First-principles data

crystal & space group & theory & average volume per atom [Å^3/atom] \\
\hline
Na4Ag3Al10Si4 & I4/mmm & r²SCAN & 20 \\
GaSi2 & R-3m & r²SCAN & 21 \\